An O atom (bonded to 4 Zn at 1.88 to 2.06 Å) in low-density a-InGaZnO4 model with ρ = 4.75 g·cm⁻³ (defect-free, quenched sample 1) was studied in r2SCAN meta-GGA (remark: such values missed their lab check; a learned potential made the glass), where its NQCC C_Q for ¹⁷O equals -2.22 MHz and its quadrupolar asymmetry parameter ηQ equals 0.23.